Computed values

KAlH4 (space group P42/nmc) by HSE06 => theoretical band gap 5.67 eV
tetragonal Mn2PtSn by r²SCAN+rVV10 => volume per atom 16.1 Å3/atom
Li6Cd5Se6S2 (space group P-4m2) by r2SCAN => modulus of rigidity 20 GPa, Young's modulus E 52 GPa
CaLu2O4 (space group Pnma, #62) by r2SCAN => ΔE_f -3.65 eV per atom
Ca2(SeO3)(SeO4) (space group P-1, #2) by r²SCANh => net magnetic moment μ 0.00 μ_B/atom
Cs2Zr2O5 (space group P-6m2, #187) by r2SCAN => net magnetic moment μ 0.00 μ_B/atom
ScInF6 (space group R-3, #148) by r²SCAN+U => volume per atom 15.2 Å3/atom
Ba4Co2Ti2O11 (space group I4/mmm, #139) by r2SCAN => volume per atom 13.4 Å3/atom
Li2TeCl6 (space group P-31m, #162) by r2SCAN => net magnetic moment μ 0.00 μ_B/atom
FeMoCl6 (space group Cc, #9) by r²SCAN+U+rVV10 (remark: the magnetic order is undecided) => net magnetic moment μ 0.25 μ_B/atom
LaFeMoO6 (space group P21/m, #11) by r2SCAN => volume per atom 13.0 Å3/atom
KAuTe (space group P63/mmc) by HSEsol => ΔE_f -0.72 eV per atom
HoRhGa2 (space group Cmcm, #63) by PBE => volumetric mass density 9.26 g/cm³, ΔE vs. competing phases 2 meV atom⁻¹, Fermi-level density of states 0.70 per eV per atom
CoAsO4 (space group I41md, #109) by r²SCAN+U => volume per atom 8.9 Å3/atom
KIrB (space group P63/mmc, #194) by r2SCAN => B_0 85 GPa
AgFe(CO3)2 (space group R-3, #148), compare: mixture by BEEF-vdW => BEEF-vdW formation energy -1.144 eV per atom, standard deviation σ_BEEF of the formation energy E_f 0.143 eV per atom, ensemble uncertainty of the reaction energy for formation from the competing phases 30 meV atom⁻¹, proportion of ensemble members predicting it to be more stable than the competing-phase mixture 5 %